Simulation summary

HSE06 hybrid DFT gives a Ge dangling bond (backed by two O and one Ge) near the interface of GeO2 on Ge(001) (model 2) (1.1 Å into the amorphous GeO2 from interface 1, total charge 0, reaction: Ge-H + H′2 → Ge-H′ + HH′) (remark: one path at one site in one model; not checked against measurements) an energy of the initial state relative to the neutral passivated site alone and H2 in the gas of 0.15 eV, an energy of the transition state relative to the neutral passivated site alone and H2 in the gas of 2.92 eV and an energy of the final state relative to the neutral passivated site alone and H2 in the gas of 0.61 eV.
RPBE predicts that a Si DB backed by three O atoms near the Si(110)/SiO2 interface (4.3 Å into the amorphous SiO2 from interface 2, total charge 0, reaction: Si-H + H′2 → Si-H′ + HH′) (remark: one path at one site in one model; the same calculation in HSE06 missed its lab check) has an energy of the initial state relative to the neutral passivated site alone and H2 in the gas of 0.54 eV, an energy of the transition state relative to the neutral passivated site alone and H2 in the gas of 2.87 eV and an energy of the final state relative to the neutral passivated site alone and H2 in the gas of 0.39 eV.
HSE06 hybrid DFT gives a Ga dangling bond (backed by two As and one O) near the interface of Al2O3 on cation-terminated In0.5Ga0.5As(001) (0.5 Å into the In0.5Ga0.5As from interface 2, the lower cation-terminated (001) face of In0.5Ga0.5As against Al2O3, total charge 0, reaction: among the atoms of Ga-H + H′2, a step that breaks In-H and H-H and forms Ga-H, In-O and H-H) (remark: one path at one site in one model; the reactants have a lower arrangement; not checked against measurements) an energy of the initial state relative to the neutral passivated site alone and H2 in the gas of 0.78 eV.
HSE06 hybrid DFT gives a Si dangling bond (backed by three Si, a centre of the Pb family) near the interface of SiO2 on Si0.75Ge0.25(110) pseudomorphic to Si (0.9 Å into the Si0.75Ge0.25 from interface 1, total charge 0, reaction: Si-H + H′2 → Si-H′ + HH′) (remark: one path at one site in one model; this method missed its lab check) an energy of the initial state relative to the neutral passivated site alone and H2 in the gas of 0.11 eV, an energy of the transition state relative to the neutral passivated site alone and H2 in the gas of 2.74 eV and an energy of the final state relative to the neutral passivated site alone and H2 in the gas of 0.12 eV.